DFT results

- CuZnAs (space group P6_3mc), +0.8% biaxial strain in the (11-20) plane: DFT (LDA) volume per atom 17.3 Å^3/atom
- La4CuIn3 (space group Pmm2): DFT-PBEsol volume per atom 29.5 Å^3/atom
- MnPd5 (space group Cmmm): DFT (LDA) volume per atom 13.9 Å^3/atom
- TiAg2In (space group F-43m): DFT-PBEsol volume per atom 17.5 Å^3/atom
- Zr2Ag3 (space group P4/nmm), +1% biaxial strain in the (100) plane: DFT-HSE06 volume per atom 19.5 Å^3/atom
- Ta4AsP7 (space group P1): MACE-MPA-0 (machine-learned potential) volume per atom 16.3 Å^3/atom
- Pb4GeSn3 (space group Amm2): MACE-MPA-0 (machine-learned potential) volume per atom 37.4 Å^3/atom
- SnSi3 (space group Pmmn): DFT-HSE06 volume per atom 23.3 Å^3/atom
- TiRuCoGa (space group F-43m), at 2 GPa: HISS volume per atom 12.6 Å^3/atom
- NaLi3Sr2O4 (space group Cm): DFT-r2SCAN volume per atom 12.9 Å^3/atom
- Al2PAs (space group P-4m2), +2.4% uniaxial strain along [001]: optPBE-vdW volume per atom 22.5 Å^3/atom
- Mg4TeS3 (space group P-43m): PET-MAD-S 1.6 (machine-learned potential) volume per atom 25.1 Å^3/atom